Calculated properties

Compound & Space group & Theory & Result \\
\hline
YInSe$_{3}$ & R3m & r2SCAN+rVV10 & rms displacement along one axis at 0 K (Y) 0.041 Å; rms displacement along one axis at 0 K (In) 0.042 Å; rms displacement along one axis at 0 K (Se) 0.044 Å \\
Ca$_{3}$Ir(CN)$_{3}$ & P6$_{3}$/m & r2SCAN & field gradient Vzz (Ir) 28.9 ×10²¹ V/m²; field gradient's asymmetry (Ir) 0.00 \\
Fe$_{15}$Ge & Cmmm & r2SCAN+SOC & magnetic anisotropy constant 0.17 MJ/m³; magnetic anisotropy energy 0.014 meV per magnetic atom; magnetic anisotropy field 0.18 T; magnetic hardness parameter 0.19; bound on the energy product 320 kJ/m³ \\
Pd$_{14}$PtCu & Amm2 & r2SCAN & field gradient Vzz (Pt) -2.55 ×10²¹ V/m²; field gradient's asymmetry (Pt) 0.59 \\